HSE run on cubic ordered Mg0.25Zn0.75Se (space group P-43m, No. 215), Re_Zn, an ordered alloy finished: distance from the Re atom to its nearest neighbour, Se (charge 0) = 2.55 Å, displacement of the Re atom from the lattice site (charge 0) = 0.06 Å
DD-RSH-CAM run on rhombohedral Bi2Se3 (space group R-3m), Re on Bi's site (remark: this charge state isn't settled) finished: distance from the Re atom to its nearest neighbour, Se (charge +1) = 2.55 Å, displacement of the Re atom from the lattice site (charge +1) = 0.28 Å